crystal	space group	system	functional	remark	theoretical band gap Eg [eV]
HfMoGe	Pnma, No. 62	-	rev-vdW-DF2	-	0.00
V3W3Cr2	-	(010) thin film, approximately 8 Å in thickness, {110}-oriented with respect to the parent tetragonal axes	hybrid DFT (HSE06)	-	0.00
Ni5As2	Ibam, No. 72	-	hybrid DFT (HSE06)	-	0.00
Ta3W4(101) surface	I4/mmm, No. 139	film thickness 9.5 Å	hybrid DFT (HSE06)	-	0.00
Sc4PdIn3	-	(110) thin film, roughly 9 angstroms thick, using the ordered phase's crystallographic axes	HSE12s	-	0.00
PdNiF6	R-3	(10-10) surface, 5.7 Å film	DFT-PBEsol	doubtful: so small a gap may close between the k-points	0.09
Ti2Nb5Mo(100) surface	I4/mmm, No. 139	film thickness 6.8 Å	DFT (r2SCAN)	-	0.00
Pt2CuZn	I4/mmm, No. 139	-	hybrid DFT (HSE06)	-	0.00
CaAuZn2(001) surface	Cmcm, No. 63	film thickness 10.2 Å	hybrid DFT (HSE06)	-	0.00
GaSF	R3m, No. 160	2D form, 1-layer-thick film	DFT (r2SCAN)	-	4.17
MoRhP(010) surface	Pnma, No. 62	film thickness 3.9 Å	r2SCAN+rVV10	-	0.00
CaLa2Ni2	Cmmm, No. 65	-	N12	-	0.00
Na2BaSiSe4	I-42m, No. 121	-	hybrid DFT (HSE06)	-	3.19
K2AlF6	-	(10-10) thin film, ~10 Å thick, indexed on the ordered crystal's axes, outermost K replaced by Cs	DFT (LDA)	-	0.00
LaAg2Al2	P4/nmm	(100) surface, 6.6 Å film	HSEsol	-	0.00
TaRh2	I41/amd	(001) surface, 17.9 Å film	DFT-PBEsol	-	0.00